Calculated properties

When an M-phase (P21/c) Hf0.5Zr0.5O2 (011) film with 8 layers of metal ions and vacuum on both sides (Hf/Zr alternating plane by plane, after adsorption of 3 NH3 per side per 38 Å² cell) is calculated with r²SCAN+rVV10 (remark: not checked against measurements; sensitive to the arrangement of H), the mean cation Bader charge in cation layer 7 (counted from the face with the higher vacuum level) is 2.66 e and the mean cation Bader charge in cation layer 8 (counted from the face with the higher vacuum level) is 2.64 e.
We ran r²SCAN+rVV10 on a free-standing (0001) film of 7 cation layers cut from wurtzite (P63mc) GaN (2×2 cell, with 3 × (OH⁻ added on the positive face and H⁺ added on the negative face) per 35 Å² cell) (remark: not checked against measurements) and found that its mean cation Bader charge in cation layer 7 (counted from the polarization's positive face) is 1.63 e.